Calculated properties

Compound & Space group & Case & Theory & Result \\
\hline
Zn5In2Te8 & I-4m2 & - & GGA-PBEsol & directional harmonic mean hole mass ⟨1/m$_{h}$*⟩⁻¹ 0.287 m₀ \\
ZrBrCl & R3m & isolated sheet, thickness 1 layer & r2SCAN+D3(BJ) & calculated energy band gap 1.12 eV \\